Computed values

monoclinic SrCaVMoO6 (space group P21), metal: Ca / r2SCAN meta-GGA / cathodic limit vs. Ca: 1.56 V / gravimetric calcium storage capacity in the initial reduction step: 72 mAh/g / oxidative decomposition voltage relative to calcium metal: 1.81 V / theoretical Ca capacity of the first oxidation plateau: 72 mAh/g